## Ir(CH2CHCH) on Si-terminated IrSi(011) (cell axes b < a < c) pre-covered with 15.3 Si/nm², 1.57 nm² of surface per periodic cell
rev-vdW-DF2 results
remark: this method missed its lab check on clean surfaces; the surface itself rearranges; the layer is metastable; it binds differently on the clean surface
E_ads − E_ads(clean surface), positive if weaker: -1.75 eV

## HCOO on Rh(111) in the presence of preadsorbed acac (1.3 ligands/nm²), 1.57 nm² cell, acac: acetylacetonate
RPBE//rev-vdW-DF2 results
remark: the same calculation in rev-vdW-DF2 missed its lab check on clean surfaces; the clean surface's cell may differ in width
E_ads − E_ads(clean surface), positive if weaker: 0.09 eV

## NbI5 adsorbed on Si-terminated NbSi2(10-12) precovered with 3.3 N(CH3)2 per nm², 1.53 nm² cell
r²SCAN+rVV10//rev-vdW-DF2 results
remark: the same calculation in rev-vdW-DF2 missed its lab check on clean surfaces; an adsorbed state may be short-lived; it may split as it lands; the search may have missed a lower arrangement of the layer
E_ads − E_ads(clean surface), positive if weaker: 0.73 eV

## Al(CH3)2Cl adsorbed on Al-terminated Al3Ti(110) precovered with 17.1 Al per nm², 1.4 nm² cell
r²SCAN+rVV10//rev-vdW-DF2 results
remark: the same calculation in rev-vdW-DF2 missed its lab check on clean surfaces; an adsorbate has partly split; an adsorbed state may be short-lived
E_ads − E_ads(clean surface), positive if weaker: 0.20 eV

## C2H5 adsorbed on Mo(110) precovered with 1.7 PhEt per nm², 1.75 nm² cell, PhEt: ethylbenzene
optB88-vdW//rev-vdW-DF2 results
remark: the same calculation in rev-vdW-DF2 missed its lab check on clean surfaces; the search may have missed a lower arrangement of the layer; the clean surface's cell may differ in width
E_ads − E_ads(clean surface), positive if weaker: 0.14 eV

## Cu(dmap)2 adsorbed on Al-terminated θ-CuAl2(001) precovered with 5.5 C2H5 per nm², 1.83 nm² cell, dmap: 1-dimethylamino-2-propoxide
optB88-vdW//rev-vdW-DF2 results
remark: the same calculation in rev-vdW-DF2 missed its lab check on clean surfaces; the surface itself rearranges; the layer rearranges into a higher form than its reference, and a lower one may exist; an adsorbed state may be short-lived; it may split as it lands; a bond is so stretched that an adsorbate may be little more than its pieces; the clean surface was searched harder than the layer
E_ads − E_ads(clean surface), positive if weaker: 3.77 eV

## CH3 on Ru(0001) precovered with C5HF6O2 (hfac) at 1.3 per nm², 1.59 nm² cell, hfac: hexafluoroacetylacetonate
RPBE//rev-vdW-DF2 results
remark: the same calculation in rev-vdW-DF2 missed its lab check on clean surfaces; the clean surface's cell may differ in width
E_ads − E_ads(clean surface), positive if weaker: -0.04 eV

## CO2 adsorbed on Si-terminated tetragonal WSi2(112) precovered with 9.6 CO per nm², 1.24 nm² cell
RPBE//rev-vdW-DF2 results
remark: the same calculation in rev-vdW-DF2 missed its lab check on clean surfaces; the surface itself rearranges; the layer rearranges into a lower form than its reference; an adsorbed state may be short-lived; the layer has a lower arrangement that the search missed; the search may have missed a lower arrangement of the layer; may include a further rebuilding of the surface; the layer is metastable; it binds differently on the clean surface
E_ads − E_ads(clean surface), positive if weaker: 1.43 eV

## adsorbed SiH3Cl on the Si-terminated (110) surface of Mo3Si at a preadsorbed Si coverage of 8.9 atoms nm⁻², 1.35 nm² of surface per periodic cell
RPBE//rev-vdW-DF2 results
remark: the same calculation in rev-vdW-DF2 missed its lab check on clean surfaces; it binds differently on the clean surface
E_ads − E_ads(clean surface), positive if weaker: 1.07 eV

## MoCl4 on the Si-terminated (112) surface of tetragonal MoSi2 bearing 4.0 N(CH3)2 species per nm², 1.24 nm² of surface per periodic cell
r²SCAN+rVV10//rev-vdW-DF2 results
remark: the same calculation in rev-vdW-DF2 missed its lab check on clean surfaces; the surface itself rearranges; a bond is so stretched that an adsorbate may be little more than its pieces; the layer rearranges into a higher form than its reference, and a lower one may exist; an adsorbed state may be short-lived; it may split as it lands
E_ads − E_ads(clean surface), positive if weaker: 2.27 eV

## Ni(CH2CHCH2)Cp adsorbed on Al/Ni-terminated NiAl(110) precovered with 3.0 (Cp) per nm², 1.64 nm² of surface per periodic cell
optB88-vdW//rev-vdW-DF2 results
remark: the same calculation in rev-vdW-DF2 missed its lab check on clean surfaces; the clean surface's cell may differ in width
E_ads − E_ads(clean surface), positive if weaker: -0.02 eV

## atomic I on Ir(111) pre-covered by 1,1,1,5,5,5-hexafluoropentane-2,4-dionate at 1.9 per nm², 1.61 nm² cell, hfac: hexafluoroacetylacetonate
optB88-vdW//rev-vdW-DF2 results
remark: the same calculation in rev-vdW-DF2 missed its lab check on clean surfaces; the clean surface's cell may differ in width
E_ads − E_ads(clean surface), positive if weaker: 0.03 eV